First-principles data

According to PBE0-D3(BJ)/SMD//B3LYP-D4, the aqueous oxidation of the Si-P bond of SiH2(OH)-PH2 (a cluster model of phosphorus-doped silicon) by peracetic acid with HF (3 further explicit waters, etchant at 1 mol/L, its parts already together, a second alternative to the lowest path found, multistep oxidation) (remark: this method missed its lab check; the vibrations don't confirm a saddle) has a Gibbs energy barrier at 25 °C (largest rise from the reactants or any minimum reached first) of 76.4 kJ/mol.

At the r²SCAN+rVV10 level, a short-circuited V(110)/Hf0.5Zr0.5O2(001)/V(110) capacitor with a polar Pca2_1 film (8 cation planes thick, ordered alloy, bcc V strained to fit the film, abrupt single-domain model, polarization counted from cubic fluorite, polarized from bottom to top, with one O moved from the film's outermost layer into the electrode at the top interface, one per 79 Å², neutral cell, planes counted from the interface that the polarization points away from) (remark: not checked against measurements) shows a mean cation Bader charge in cation plane 7 of 2.65 e and a mean cation Bader charge in cation plane 8 of 1.99 e.

At the PBE0-D3(BJ)/SMD//B3LYP-D4 level, the aqueous cleavage of the Ge-Si bond of GeH2(SiH3)-SiH3 (a cluster model of SiGe) by HF2⁻ (2 further explicit waters, etchant at 1 mol/L, direct path with no adduct) (remark: this method missed its lab check) shows a Gibbs energy of the reactant complex relative to the separated reactants (25 °C) of 27.4 kJ/mol, a Gibbs energy of the transition state relative to the separated reactants (Ge-F forms, Ge-Si breaks and H transfer, 25 °C) of 161.8 kJ/mol and a Gibbs energy of the product complex relative to the separated reactants (25 °C) of 37.9 kJ/mol.

At the DD-r²SCAN level, the point defect Ni_B in c-boron nitride (total spin moment of 2 μB in the -1 charge state and 1 μB in the -2 charge state) (remark: such values missed their lab check) shows an emission width at 0 K (hole capture at charge -2) of 0.52 eV.

At the r²SCAN molecular dynamics level, the recoil ejection of HfF from the surface of hydroxylated monoclinic HfO2(-111) surface (terminal OH 2.3 nm⁻², bridging OH 2.3 nm⁻²) after OH-to-F substitution of 3.1 nm⁻² (outward-normal kick to HfF (5× Hf-O, 1× Hf-F surface bonds, Hf at −1.85 Å relative to the highest atom), 1.31 nm² cell area, 0 K, one trajectory, 22.6 eV recoil, fragment comprising the kicked atoms and ligands that remained bound to them, less any that dissociated) (remark: may be off, as the trajectory didn't conserve energy well) shows a kinetic energy of the departing fragment along the normal (at 11.8 fs) of 21.04 eV, a kinetic energy of the departing fragment along the normal (at 22.3 fs) of 18.44 eV, a kinetic energy of the departing fragment along the normal (at 35.8 fs) of 14.86 eV, a kinetic energy of the departing fragment along the normal (at 49.3 fs) of 11.21 eV, a kinetic energy of the departing fragment along the normal (at 65.8 fs) of 7.33 eV and a kinetic energy of the departing fragment along the normal (at 86.8 fs) of 4.77 eV.

At the DFT (r2SCAN) level, Si GB diffusion, Σ5 (001) twist boundary in fcc Ir (remark: this method missed its lab check) shows an energy of the substitutional Si above the most stable state of Si there of 0.00 eV, an energy of the pair of substitutional Si and a vacancy on Ir sites above the most stable state of Si there of 0.94 eV and an energy of the Si interstitial or interstitialcy above the most stable state of Si there of 0.85 eV.

According to DFT (r2SCAN), a Zn atom (bonded to 4 O; 2.74 Å from the defect) at interstitial H (charge -1; as H on metal; nearest metals Zn at 1.7 Å, Zn at 1.7 Å, Zn at 2.6 Å, Ga at 2.7 Å and Zn at 2.7 Å) in amorphous Ga-Zn-O with Ga:Zn = 1:2 (remark: not checked against measurements; a learned potential made the glass; usually not the lowest form at this charge; without the cell's charged background, about 0.2 eV higher per unit of positive charge; with the core hole its sign may differ) has an initial-state Zn 1s binding-energy shift (relative to its element's mean in the defect-free film) of -0.14 eV and an initial-state Zn 1s binding-energy shift (relative to the same atom without the defect) of -0.01 eV.

At the transition-state theory with Eckart tunneling on PBE0-D3(BJ)//ωB97X-D3(BJ) level, the homogeneous gas-phase protolytic reaction between In(CH3)I2 and HI producing InI3 and CH4 (remark: the same calculation in ωB97M-V missed its lab check on rates) shows a log10 of the rate constant in cm³ molecule⁻¹ s⁻¹ (100 °C, high-pressure limit) of -18.8, a log10 of the rate constant in cm³ molecule⁻¹ s⁻¹ (200 °C, high-pressure limit) of -17.8, a log10 of the rate constant in cm³ molecule⁻¹ s⁻¹ (300 °C, high-pressure limit) of -17.1 and a log10 of the rate constant in cm³ molecule⁻¹ s⁻¹ (400 °C, high-pressure limit) of -16.5.

According to PBEsol ΔSCF on r²SCAN+rVV10 geometries, a Cl atom (in Cl2OW; bonded to W) of reacted WOCl4 (split into Cl2OW (on Co and Si), Cl (on Si) and Cl (on Co and Si)) on pristine CoSi2(111) terminated by a complete Si–Co–Si triple layer (adsorption density 0.91 nm⁻²) (remark: its lab check passed, but had no case like this; other products may be lower) has a core-level Cl 2p3/2 binding energy (from the Fermi level, calibrated to one measured line) of 198.02 eV.

At the r²SCAN-D4//ωB97X-D3(BJ) level, gaseous TeCl(NEt2) (name: chloro(diethylamido)tellurium) (remark: not checked against measurements; the ion is at best metastable) shows an adiabatic ionization energy of 7.41 eV.

At the r²SCAN with HSE06 band edges level, interstitial Mn in FeSi-type RuSi (space group P213) (with the pure elements as reservoirs) (remark: an unsure finite-size correction; a lower state may be missing; not checked against measurements) shows a formation energy with Fermi level in mid gap of 4.46 eV and a most stable charge with Fermi level in mid gap of 2 e.

At the hybrid DFT (HSE06) level, As on B's site next to As on B's site in cubic BAs (space group F-43m) (in its lowest form at each charge) (remark: not checked against measurements) shows a relaxation volume (charge +1, Fermi level at the valence band top) of 33.5 Å³, a relaxation volume (charge +1, Fermi level at the conduction band bottom) of 32.4 Å³, a slope of the formation energy with tensile biaxial strain in the (001) plane (charge +1, Fermi level at the valence band top, minimum over orientations) of -520 meV/%, a slope of the formation energy with tensile biaxial strain in the (001) plane (charge +1, Fermi level at the valence band top, maximum over orientations) of -351 meV/%, a slope of the formation energy with tensile strain under uniaxial stress along [110] (charge +1, Fermi level at the valence band top, minimum over orientations) of -255 meV/% and a slope of the formation energy with tensile strain under uniaxial stress along [110] (charge +1, Fermi level at the valence band top, maximum over orientations) of -114 meV/%.

According to r²SCAN+rVV10, the reaction N-Ta(NH2)2(NMe2)2* + NH3 → N-Ta(NH2)3(NMe2)* + HNMe2 (co-reactant's ligand exchange; following N-H* + Ta(NMe2)5 → N-Ta(NMe2)4* + HNMe2 and then N-Ta(NMe2)4* + NH3 → N-Ta(NH2)(NMe2)3* + HNMe2 and then N-Ta(NH2)(NMe2)3* + NH3 → N-Ta(NH2)2(NMe2)2* + HNMe2; the grafted Ta is bonded to one NH of the surface) on β-Si3N4(0001) with respective NH2 and NH surface densities of 6.0 and 6.0 nm⁻² (1.50 nm² supercell) has a length of the new Ta-N bond in the product of 2.01 Å.

According to a collision-limit estimate on PBE0-D3(BJ), the gas-phase reaction Mo(CO)5(PF3) → Mo(CO)4(PF3) + CO (remark: not checked against measurements) has a log10 of an upper bound on the high-pressure rate constant in s⁻¹ (200 °C) of -0.9, a log10 of an upper bound on the high-pressure rate constant in s⁻¹ (300 °C) of 2.4 and a log10 of an upper bound on the high-pressure rate constant in s⁻¹ (400 °C) of 4.8.

At the r²SCAN-D4//rev-vdW-DF2 level, solid Y(C9H15O2)3(phen) (C9H15O2 has SMILES CC(C)C(=O)C=C([O-])C(C)C) (P21/c molecular solid, 4 f.u. in each primitive cell, hypothetical packing borrowed from the analogous dysprosium compound) (remark: the same calculation in rev-vdW-DF2 missed its lab check on differences between like compounds) shows a static sublimation energy (no vibrations) of 177.7 kJ/mol, a sublimation enthalpy at 298 K (estimated as the static energy minus 2RT) of 172.8 kJ/mol and a D4 dispersion part of the static sublimation energy of 129.4 kJ/mol.

According to PBEsol on r²SCAN geometries, vacancy-mediated migration of Cd in elemental rhodium (space group Fm-3m) (Rh-site substitutional–vacancy pair, vacancy also on the Rh site) (remark: the same calculation in r2SCAN missed its lab check on differences between solutes) has an activation energy of diffusion with equilibrium vacancies of 3.91 eV and an activation energy of diffusion at a fixed vacancy concentration of 1.74 eV.

At the r²SCAN+rVV10//rev-vdW-DF2 level, cyclo-CCHCHCHCH adsorbed on the Si/Ti-terminated Ti5Si3(0001) surface (remark: the same calculation in rev-vdW-DF2 missed its lab check; run without spin, with rev-vdW-DF2's change with spin added; the program warned about an electronic state) shows a formation energy (against CH4(g) and H2(g)) of 4.87 eV.

According to r²SCAN on HSE06 geometries, the Li_Ga–Fe_Ga center in beta-gallium sesquioxide (space group C2/m) (charge +1, spin 3, on the Ga site with 4 O at a mean 1.84 Å and the Ga site with 6 O at a mean 2.00 Å, about C1 symmetry, nucleus: O with 2 Ga at 1.89 to 2.01 Å and 1 Li at 1.92 Å, 3.54 Å from the atom with the most spin) (remark: in a test radical the isotropic part was over 25% off the all-electron value) has an isotropic ¹⁷O hyperfine coupling a of -17.2 MHz and an axial ¹⁷O hyperfine coupling b (A∥ = a + 2b) of -19.1 MHz.

At the DD-RSH-CAM level, the point defect Sn_La in C-type lanthanum sesquioxide (8a site, CN = 6 (O), d_avg = 2.45 Å) shows a distance from the Sn atom to its nearest neighbour, O (charge +1) of 2.14 Å, a displacement of the Sn atom from the lattice site (charge +1) of 0.00 Å, a distance from the Sn atom to its nearest neighbour, O (charge -1) of 2.12 Å, a displacement of the Sn atom from the lattice site (charge -1) of 0.43 Å, a distance from the Sn atom to its nearest neighbour, O (charge -3) of 2.45 Å and a displacement of the Sn atom from the lattice site (charge -3) of 0.85 Å.

At the HSE06 on r²SCAN+rVV10 geometries level, P42/nmc tetragonal HfO2:(Sc,H), Sc on 3.12% of cation sites, H on 1.56% of anion sites (cell and ions relaxed to zero stress, single Hf31ScO63H SQS cell) (remark: not checked against measurements) shows a highest filled level relative to the polar Pca21 phase's (aligned at the anions) of 0.11 eV and a lowest empty level relative to the polar Pca21 phase's (aligned at the anions) of 0.19 eV.

At the r²SCAN on HSE06 geometries level, the point defect Mo_i in 4H-carborundum (4H polytype, charge +3, spin 3/2, about C3v symmetry, nucleus: Mo with 6 C at 2.11 to 2.32 Å and 6 Si at 2.27 to 2.56 Å, part of the defect and with the most spin) (remark: the ground state is unsure) shows a net spin on the atom (in its Voronoi cell) of 1.457 electrons.

According to ωB97M-V/C-PCM//B3LYP-D4, the wet-etch step in which aqueous HF2⁻ breaks the Ge-Si bond of the SiGe cluster model GeH2F-SiH3 (explicit solvation by 3 further H2O, 1 mol dm⁻³ etchant, by an associative mechanism) (remark: this method missed its lab check; in ωB97M-V/SMD it lies below a neighboring minimum, so is no barrier from that side) has a Gibbs energy of the third transition state relative to the separated reactants (Ge-F forms and 2 H transfers, 25 °C) of 147.1 kJ/mol.

At the DFT-PBEsol level, a 3-atom Mg cluster on the bare RuO2(110) surface (remark: the slab's magnetism may be an artefact; the same calculation in r2SCAN+rVV10 missed its lab check; reactions weren't searched for, so a lower one may exist) shows an energy of a form that breaks surface bonds, relative to the lowest intact form of -0.42 eV.

According to r²SCAN+rVV10, the reaction O-H* + BCl3 + NMe3 → O-BCl2* + NMe3·HCl (first ligand exchange) on α-cristobalite SiO2(101) with a single-silanol density of 4.9 nm⁻² (1.63 nm² supercell) (remark: this method missed its lab check on barriers; a higher saddle may lie on the way; other bonds change too) has an activation barrier (from the adsorbed state) of 0.89 eV, a transition-state energy (relative to the separated reactants) of -1.27 eV, a reverse barrier (from an intermediate) of 1.61 eV and an overall barrier (largest rise from any state to a later one, desorption included) of 1.47 eV.

At the hybrid DFT (HSE06) level, the point defect Mg_Al in alpha-aluminum(III) oxide (space group R-3c) (total spin moment of 2 μB in the +1 charge state and 1 μB in the 0 charge state) (remark: the carrier changes its orbital on the way; from an extrapolated curve; such barriers missed their lab check, and real ones can be far lower) shows a classical capture barrier from the configuration-coordinate curves (hole capture at charge 0) of 0.20 eV and a Marcus capture barrier (hole capture at charge 0) of 0.21 eV.

At the DFT (r2SCAN) level, an O atom (bonded to 1 In and 2 Zn; to 1 In and 3 Zn without the defect; 1.97 Å from the defect) at interstitial H (charge -1; as a hydroxyl; nearest metals Zn at 2.5 Å, In at 2.7 Å, Zn at 2.7 Å, Zn at 2.8 Å and In at 3.1 Å) in amorphous In-Ga-Zn oxide (In:Ga:Zn = 2:1:3) (remark: not checked against measurements; a learned potential made the glass; metals trap two of the electrons, and in HSE06 such forms are almost never as stable as charge +1; includes a lasting rearrangement of the glass; without the cell's charged background, about 0.2 eV higher per unit of positive charge; with the core hole its sign may differ) shows an initial-state O 1s binding-energy shift (relative to its element's mean in the defect-free film) of 0.11 eV and an initial-state O 1s binding-energy shift (relative to the same atom without the defect) of 0.26 eV.

At the hybrid DFT (HSE06) level, the V_N–Cd_Ga center in gallium mononitride (charge +1, spin 1/2, about Cs symmetry, nucleus: Ga with 3 N at 1.89 to 1.90 Å, 3.18 Å from the atom with the most spin, mean of 2 alike) (remark: this charge is never the stable one; the isotropic part lacks core polarization) shows a principal ⁶⁹Ga hyperfine value (smallest in size) of 23.8 MHz, a principal ⁶⁹Ga hyperfine value (middle in size) of 24.1 MHz and a principal ⁶⁹Ga hyperfine value (largest in size) of 108 MHz.

According to transition-state theory with Eckart tunneling on PW6B95-D3(BJ)//ωB97X-D3(BJ), CH4 oxidative addition at Ir(Me-amd)(CO)2 forming IrH(Me-amd)(CH3)(CO)2 in the gas phase (Me-amd: N,N'-dimethylacetamidinate) (remark: the same calculation in ωB97M-V missed its lab check on rates; may be far slower at low pressure) has a log10 of the rate constant in cm³ molecule⁻¹ s⁻¹ (100 °C, high-pressure limit) of -35.4, a log10 of the rate constant in cm³ molecule⁻¹ s⁻¹ (200 °C, high-pressure limit) of -30.6, a log10 of the rate constant in cm³ molecule⁻¹ s⁻¹ (300 °C, high-pressure limit) of -27.5 and a log10 of the rate constant in cm³ molecule⁻¹ s⁻¹ (400 °C, high-pressure limit) of -25.2.

At the PBEsol on HSE06 geometries level, Ge on Si's site next to Te on Si's site in diamond cubic Si (space group Fd-3m) (charge +1, spin 1/2, about C3v symmetry, nucleus: Ge with 3 Si at 2.37 to 2.38 Å and 1 Te at 2.73 Å, part of the defect and with the most spin) (remark: probably depends on the cell's size; sensitive to the k-mesh) shows a net spin on the atom (in its Voronoi cell) of 0.071 electrons.

According to DFT (r2SCAN), an O atom (neighbours In at 2.10 Å (which has 6 O), In at 2.22 Å (4 O), In at 2.32 Å (6 O), In at 2.36 Å (6 O); 2.91 Å from the defect) at an O vacancy with one H 2.4 Å away (charge 0; as H on metal; the missing O was bonded to 1 In and 2 Ga; the metals nearest to the vacant site are In at 1.8 Å, In at 2.4 Å, Ga at 2.6 Å, Zn at 3.0 Å and Ga at 3.5 Å) in amorphous mixed oxide of indium, gallium and zinc in the atomic proportions 2:1:1 (remark: not checked against measurements; a learned potential made the glass; this form is never the stable one in HSE06) has an isotropic ¹⁷O hyperfine coupling of -66.0 MHz, a principal ¹⁷O hyperfine value (smallest in size) of -43.0 MHz, a principal ¹⁷O hyperfine value (middle in size) of -43.0 MHz and a principal ¹⁷O hyperfine value (largest in size) of -112 MHz.

According to r²SCAN+rVV10//rev-vdW-DF2, RhF6 adsorbed on the mixed aluminum/rhodium-terminated (110) face of RhAl already covered with 3.0 CH3CH(CH2)CH3 species per square nanometer (surface cell area 1.01 nm²) (remark: the same calculation in rev-vdW-DF2 missed its lab check on clean surfaces; it may split as it lands) has an adsorption energy (negative if bound) of -7.98 eV.

At the HSE06 on r²SCAN geometries level, an O atom (bonded to 4 Zn; 3.03 Å from the defect) at two interstitial H from a split H2 (charge 0; as one H on metal and a hydroxyl; the metals nearest to either H are Zn at 1.6 Å, Zn at 2.4 Å, Zn at 2.4 Å, Zn at 2.5 Å and In at 2.6 Å) in amorphous In-Zn-O with In:Zn = 1:2 (remark: such values missed their lab check; a learned potential made the glass) shows a quadrupole coupling C_Q of ¹⁷O of 2.27 MHz.